DFT results

CuYSi(11-20) surface in P6_3/mmc, slab thickness = 6.1 Å | GGA-PBEsol | density of electronic states g(E) within roughly 0.2 eV on either side of the Fermi level 0.875 states/eV per atom
IrB3(11-20) surface in P6_3/mmc, slab thickness = 5.8 Å | HSE06 (remark: doubtful) | density of electronic states g(E) within roughly 0.2 eV on either side of the Fermi level 0.173 states/eV per atom
Al2Au4Sr3 in C2/m | r²SCAN | density of electronic states g(E) within roughly 0.2 eV on either side of the Fermi level 0.539 states/eV per atom
Cu2Co5(100) surface in Immm, slab thickness = 6.2 Å | BEEF-vdW | density of electronic states g(E) within roughly 0.2 eV on either side of the Fermi level 1.067 states/eV per atom | largest single-site spin moment (m_max) 1.875 Bohr magnetons
IrMgGe(10-10) surface in P-62m, slab thickness = 22.8 Å | GGA-PBEsol | density of electronic states g(E) within roughly 0.2 eV on either side of the Fermi level 0.421 states/eV per atom
Ga4PdSc5(110) surface in P4/mmm, slab thickness = 4.7 Å | GGA-PBEsol | density of electronic states g(E) within roughly 0.2 eV on either side of the Fermi level 1.115 states/eV per atom
ScZrIn, (100) film, about 8 Å thick, with Ga for the outermost In | HISS+SOC | density of electronic states g(E) within roughly 0.2 eV on either side of the Fermi level 0.740 states/eV per atom
In2IrBa(001) surface in Cmcm, slab thickness = 16.1 Å | BEEF-vdW | density of electronic states g(E) within roughly 0.2 eV on either side of the Fermi level 0.559 states/eV per atom